Simulation summary

Within r²SCAN ΔSCF on r²SCAN+rVV10 geometries, a surface Ir atom (bonded to H and 9 Ir; 0.1 Å above the adsorbate-free surface's top heavy atom) beside the adsorbed product of the step GeH4 → GeH3* + H* on pristine Ir(111) (at a coverage of 0.98/nm²) (remark: its lab check passed, but had no case like this; the product may have lower forms) is found to have a core-level Ir 4f7/2 binding energy (from the Fermi level, calibrated to one measured line) of 60.55 eV, a core-level Ir 4f7/2 binding-energy shift (relative to the substrate's own line) of -0.26 eV, an initial-state part of the Ir 4f7/2 shift (relative to the substrate's own line) of -0.42 eV and a final-state (screening) part of the Ir 4f7/2 shift (relative to the substrate's own line) of 0.16 eV.